ScAuO3 (space group #65) by r²SCAN (remark: doubtful) -> one-third of the trace of the high-frequency dielectric tensor 6.210, directionally averaged long-wavelength refractive index 2.492
GeGaAsS (space group #156) by r²SCANh -> computed E_gap 1.6 eV
HgMn3S2Te2 (space group R3m) by GGA-PBEsol (remark: not the ground state) -> N(E) within ~0.2 eV of EF 0.467 states/eV per atom, spin polarization near the Fermi level -47.21 %, highest spin magnetic moment among all atomic sites 4.282 μB
α-cristobalite GeO2 (space group P41212), +2% biaxial strain in the (110) plane by r²SCAN+D3(BJ)-ATM (remark: without LO-TO splitting) -> highest phonon wavenumber at q = 0 (without LO–TO splitting) 948 cm⁻¹ [measured: unstrained GeO2 (rutile, P42/mnm): highest zone-centre phonon 870 cm⁻¹ (single crystal, B2g, Raman)]
zinc-blende CdTe, [110] axis strained by +4.5%, remaining dimensions unchanged by HSE -> computed E_gap 1.3 eV [measured: unstrained CdTe (F-43m): band gap 1.45 eV (bulk)]
HfMgB4 (space group #191), (1+1) SL by MACE-MPA-0 (machine-learned potential) -> bulk modulus B0 156 GPa
YGaH6 (space group R-3m), +2% biaxial strain in the (0001) plane by r²SCAN (remark: without LO-TO splitting) -> highest phonon wavenumber at q = 0 (without LO–TO splitting) 1628 cm⁻¹
RbNaAu2SeS (space group Amm2) by GGA-PBEsol -> maximum phonon frequency at Γ (simulation cell) 341.5 cm⁻¹
ScAl5N6 (space group #115) by GW (G0W0 from r²SCAN) -> computed min. direct gap 4.256 eV
CdZnGeSe4 (space group #82), uniaxial strain ε = +1.2% along [100] by HSE -> computed E_gap 1.8 eV
TiW2MoSi8 (space group Pmmm) by LDA -> computed E_gap 0.0 eV
CaCdAl8O14 (space group #5) by r²SCAN -> maximum phonon frequency at Γ (simulation cell) 933.3 cm⁻¹, ΔH_mix relative to CaAl4O7 (C2/c) and CdAl4O7 (C2/c) 1.982 meV atom⁻¹